At the HSE06 level, ordered K2NaAs0.5P0.5 (space group P-6m2) shows a frequency of the lowest Γ-point optical mode (negative values denote imaginary frequencies) of 61.59 1/cm.
At the PBEsol level, CaMnF6 (space group R-3) ([0001] axis strained by -4.5%, remaining dimensions unchanged) shows a frequency of the lowest Γ-point optical mode (negative values denote imaginary frequencies) of 91.90 1/cm.
According to PET-OMat-S (machine-learned potential), RhZn2Ga (space group P63/mmc) has a frequency of the lowest Γ-point optical mode (negative values denote imaginary frequencies) of 64.60 1/cm.
At the r²SCAN level, LiIn2AsTe2 (space group I-4m2) shows a frequency of the lowest Γ-point optical mode (negative values denote imaginary frequencies) of 42.85 1/cm.
According to r²SCAN, ordered RbBr0.75I0.25 (space group Cmmm) has a frequency of the lowest Γ-point optical mode (negative values denote imaginary frequencies) of 29.47 1/cm, a relative permittivity εr (electronic contribution, averaged over directions) of 2.472 and a static refractive index n(0) averaged over directions of 1.572.
At the PBEsol level, BN (space group F-43m) (+1.5% shear strain between [110] and [001]) shows a frequency of the lowest Γ-point optical mode (negative values denote imaginary frequencies) of 1027 1/cm.
At the PBEsol level, VNbW2C2 (space group Pm) shows a frequency of the lowest Γ-point optical mode (negative values denote imaginary frequencies) of 141.7 1/cm, a λ of 0.317 and an electronic mean free path at room temperature of 8.935 nm.
According to PBEsol, Cu2HgGeSe2Te2 (space group Fmm2) (+1.6% biaxial strain in the (010) plane, other dimensions held) has a frequency of the lowest Γ-point optical mode (negative values denote imaginary frequencies) of 31.43 1/cm.
According to r²SCAN, Sr2AlO3H (space group I4mm) (under an applied pressure of 3 GPa) has a frequency of the lowest Γ-point optical mode (negative values denote imaginary frequencies) of 137.7 1/cm, a relative permittivity εr (electronic contribution, averaged over directions) of 3.556, a static refractive index n(0) averaged over directions of 1.886 and a ne − no of 0.026.
At the PBEsol level, half-Heusler TiPdGe (under biaxial strain of +1.5% in the (110) plane, other dimensions fixed) shows a frequency of the lowest Γ-point optical mode (negative values denote imaginary frequencies) of 194.9 1/cm.
At the r²SCAN level, Sc2ZrIn (space group P4/mmm) (under biaxial strain of +2% in the (001) plane, other dimensions fixed) shows a frequency of the lowest Γ-point optical mode (negative values denote imaginary frequencies) of 105.7 1/cm.
At the PBEsol level, β-PbO2 (space group P42/mnm) (biaxial ε∥ = +1.5%, (110) plane) shows a frequency of the lowest Γ-point optical mode (negative values denote imaginary frequencies) of 40.91 1/cm.